Bis(cyclopentadienyl)cobalt adsorbed on a full inhibitor layer of bis(dimethylamino)dimethylsilane (bound by SiMe2(NMe2)2 + H* → SiC4H12N* + C2H7N; 2.1 per nm²) on non-crystalline SiO2 with 4.1 surface OH groups per square nanometer (in-plane cell area 1.45 nm²) was studied in rev-vdW-DF2//r2SCAN+rVV10 (remark: not checked against measurements; one patch of a glass that a learned potential made; the slab has a lower form), where its energy change on adsorption of the intact molecule (negative if bound) equals -0.69 eV.

Within HSE06-D3(BJ)//r2SCAN+rVV10, Mo(CO)6 adsorbed on a full inhibitor layer of trichloro(propyl)silane (bound by Si(nPr)Cl3 + H* → SiC3H7Cl2* + HCl; 2.6 per nm²), less one molecule per cell, on amorphous Si3N4 with surface densities of 4.3 NH2 and 4.3 NH per nm² (in-plane cell area 1.16 nm²) (remark: not checked against measurements; one patch of a glass that a learned potential made; the slab has a lower form) is found to have an energy change on adsorption of the intact molecule (negative if bound) of -0.58 eV.

Within optB88-vdW//r2SCAN+rVV10, tricarbonyl(1,3-cyclohexadiene)ruthenium adsorbed on a full inhibitor layer of ethanol (bound by EtOH → C2H5O* + ½ H2; 5.7 per nm²) on bare ruthenium(0001) (in-plane cell area 1.57 nm²) (remark: not checked against measurements; it binds more strongly between the inhibitors) is found to have an energy change on adsorption of the intact molecule (negative if bound) of -0.61 eV.